{"formula": "carobbiite (KF)", "xc": "r²SCAN", "K0 [GPa]": 35, "experiment": "bulk modulus 30.22 GPa (NaCl structure, ultrasonic)"}
{"formula": "L21 AlNbCo2", "case": "(110) facet", "xc": "r2SCAN+rVV10", "specific surface energy [J/m2]": 2.91}
{"formula": "orthorhombic BiAgSBr2", "sg": "Cmcm", "xc": "r2SCAN+rVV10", "shear elastic modulus [GPa]": 17, "E-modulus [GPa]": 46}
{"formula": "hexagonal RhMn2C", "sg": "P6_3/mmc", "xc": "r²SCAN", "V/N [Å3/atom]": 11.2}
{"formula": "orthorhombic MoV3O6", "sg": "Pna2_1", "xc": "r2SCAN+U", "ΔHf [eV atom⁻¹]": -2.29}
{"formula": "monoclinic Li2B2O8H4", "sg": "P2_1/c", "xc": "r2SCAN+rVV10", "shear elastic modulus [GPa]": 25, "E-modulus [GPa]": 63}
{"formula": "icosahedral boron arsenide (B6As)", "xc": "an optimally tuned hybrid (PBE-based)", "short-range HFX fraction αSR (tuned) [%]": 23.1, "spread of the Wannier function used for tuning [Å²]": 1.87}
{"formula": "CsAsCl4", "sg": "P21", "xc": "r²SCAN", "ΔHf [eV atom⁻¹]": -1.33}
{"formula": "rhombohedral Mg5SeS4", "sg": "R-3m", "xc": "AFQMC on cohesion (against r2SCAN)", "cohesive energy correction ΔE_coh from AFQMC [eV atom⁻¹]": 0.02}
{"formula": "triclinic Ca4Li2Si4O13", "sg": "P-1", "xc": "r²SCAN", "shear elastic modulus [GPa]": 50, "E-modulus [GPa]": 125}
{"formula": "AlSiO3", "sg": "P-31m", "xc": "r²SCAN", "theoretical energy band gap [eV]": 5.89}
{"formula": "C18S2F10", "sg": "P-1", "xc": "r2SCAN+D4", "lattice energy UL [kJ/mol]": 148.3}